vdW-DF-C09 predicts that Co5Cu2 in C2/m has a DOS within ~0.4 eV of EF of 0.997 states/eV per atom, a spin polarization P close to the Fermi level of -55.80 % and a maximum atom-resolved spin moment of 1.521 μ_B.
BEEF-vdW gives orthorhombic V₆MoMn in No. 65 a DOS within ~0.4 eV of EF of 1.175 states/eV per atom.
HSE03 gives a zirconium atom occupying a hafnium lattice site (next to 6 N) in tetragonal Hf₂Nb₂CN₃ in No. 123 (on 1 of 8 sublattice sites) a DOS within ~0.4 eV of EF of 0.363 states/eV per atom.
SCAN gives rhombohedral Al₄Zr₂C₅ in No. 166 a DOS within ~0.4 eV of EF of 0.152 states/eV per atom.
optB88-vdW gives a neutral missing rhodium atom (4-fold site) in hexagonal SrRh₆SbAs₃ in No. 187 (simulation box of 33 atoms) a DOS within ~0.4 eV of EF of 0.527 states/eV per atom.
vdW-DF-cx predicts that a gold atom occupying a titanium lattice site (site 2 of 2) in D024 TiPd₃ in No. 194 (on 1 of 12 sublattice sites) has a DOS within ~0.4 eV of EF of 0.432 states/eV per atom.
PBEsol predicts that tetragonal ScGeSe in No. 129 has a DOS within ~0.4 eV of EF of 0.409 states/eV per atom, a G_VRH of 55.41 GPa, a modulus of elasticity (Hill average) of 136.9 GPa, an elastic stiffness coefficient c11 of 178.7 GPa, an elastic stiffness coefficient c12 of 59.14 GPa and an elastic stiffness coefficient c13 of 43.41 GPa.
PBEsol gives a zinc atom occupying a magnesium lattice site in rhombohedral Ca₂Mg₃Pd in No. 166 (Zn doping level: 8.33%) a DOS within ~0.4 eV of EF of 0.629 states/eV per atom.
PBEsol gives a neutral Sr vacancy (next to 2 Ga and 5 Pt) in Sr4Pt3Ga in Pmm2 (32-atom cell) a DOS within ~0.4 eV of EF of 0.461 states/eV per atom.
r2SCAN+rVV10 predicts that rhombohedral Hf₂VSe₆ in No. 148 (remark: doubtful: the cells may be in different spin or electronic states, so their differences needn't come from the stated change) has a DOS within ~0.4 eV of EF of 0.370 states/eV per atom, a spin polarization P close to the Fermi level of 69.07 % and a maximum atom-resolved spin moment of 1.475 μ_B.
PBEsol gives a neutral Ag-on-Pd antisite in PdAg in P-6m2 (36-atom cell) a DOS within ~0.4 eV of EF of 0.483 states/eV per atom.
HSE06+D3(BJ) predicts that an yttrium atom occupying a tantalum lattice site (14-fold site) in tetragonal Ta₂Se in No. 129 (on 1 of 16 sublattice sites) has a DOS within ~0.4 eV of EF of 0.347 states/eV per atom.